1. Sr2GaGe3 (Cm): DFT (r2SCAN) ε″ (interband, 0.5 eV) 14, ε″ (interband, 0.75 eV) 11, ε″ (interband, 1 eV) 7.6, ε″ (interband, 1.25 eV) 6.1, ε″ (interband, 1.5 eV) 7.7, ε″ (interband, 2 eV) 11
2. LaZn4Ge3 (P4/mmm): DFT (r2SCAN) ε″ (interband, 0.5 eV) 26, ε″ (interband, 0.75 eV) 31, ε″ (interband, 1 eV) 65, ε″ (interband, 1.25 eV) 49, ε″ (interband, 1.5 eV) 32, ε″ (interband, 2 eV) 22
3. orthorhombic Sn<sub>3</sub>SeS<sub>3</sub> (Cmcm, no. 63): r²SCAN+rVV10 ε″ (interband, 0.5 eV) 28, ε″ (interband, 0.75 eV) 13, ε″ (interband, 1 eV) 6.2, ε″ (interband, 1.25 eV) 5.8, ε″ (interband, 1.5 eV) 6.0, ε″ (interband, 2 eV) 8.4
4. tetragonal Pt<sub>9</sub>Pd<sub>2</sub>Nb (P4/mmm, no. 123): DFT (r2SCAN) ε″ (interband, 3 eV) 16, ε″ (interband, 5 eV) 5.5
5. monoclinic InPd<sub>8</sub>Te<sub>2</sub> (C2/m, no. 12): DFT (r2SCAN) ε″ (interband, 3 eV) 9.6, ε″ (interband, 5 eV) 5.2
6. Dy₄FeGa₁₂ (Im-3m): DFT (r2SCAN) ε″ (interband, 0.5 eV) 105, ε″ (interband, 0.75 eV) 56, ε″ (interband, 1 eV) 51, ε″ (interband, 1.25 eV) 42, ε″ (interband, 1.5 eV) 36, ε″ (interband, 2 eV) 27
7. orthorhombic NiSmGe<sub>2</sub> (Cmcm, no. 63): DFT (r2SCAN) ε″ (interband, 3 eV) 13, ε″ (interband, 5 eV) 11
8. antiperovskite AlGd<sub>3</sub>C: DFT (r2SCAN) ε″ (interband, 0.5 eV) 31, ε″ (interband, 0.75 eV) 23, ε″ (interband, 1 eV) 20, ε″ (interband, 1.25 eV) 18, ε″ (interband, 1.5 eV) 17, ε″ (interband, 2 eV) 18
9. orthorhombic Al<sub>3</sub>Ca (Pmmn, no. 59): DFT (r2SCAN) ε″ (interband, 3 eV) 15, ε″ (interband, 5 eV) 3.8
10. LaIr2Si (I41/amd): DFT (r2SCAN) ε″ (interband, 3 eV) 15, ε″ (interband, 5 eV) 8.3
11. hexagonal Sc<sub>4</sub>ZnN<sub>2</sub>S (P-6m2, no. 187): DFT (r2SCAN) ε″ (interband, 0.5 eV) 24, ε″ (interband, 0.75 eV) 43, ε″ (interband, 1 eV) 30, ε″ (interband, 1.25 eV) 9.3, ε″ (interband, 1.5 eV) 7.4, ε″ (interband, 2 eV) 7.0
12. monoclinic Ti<sub>5</sub>O<sub>2</sub> (C2/c, no. 15): DFT (r2SCAN) ε″ (interband, 3 eV) 16, ε″ (interband, 5 eV) 8.1
13. YCuAl3 (Pnma): DFT (r2SCAN) ε″ (interband, 3 eV) 21, ε″ (interband, 5 eV) 7.1
14. Ti3Ni2IrGa3 (P-62m): DFT (r2SCAN) ε″ (interband, 0.5 eV) 26, ε″ (interband, 0.75 eV) 21, ε″ (interband, 1 eV) 30, ε″ (interband, 1.25 eV) 23, ε″ (interband, 1.5 eV) 23, ε″ (interband, 2 eV) 30
15. tetragonal AlZn<sub>4</sub>Sr<sub>5</sub> (P4/mmm, no. 123): DFT (r2SCAN) ε″ (interband, 3 eV) 4.1, ε″ (interband, 5 eV) 4.8
16. monoclinic Sc<sub>6</sub>AsS<sub>5</sub> (C2/m, no. 12): DFT (r2SCAN) ε″ (interband, 0.5 eV) 13, ε″ (interband, 0.75 eV) 3.9, ε″ (interband, 1 eV) 2.2, ε″ (interband, 1.25 eV) 1.7, ε″ (interband, 1.5 eV) 1.6, ε″ (interband, 2 eV) 1.9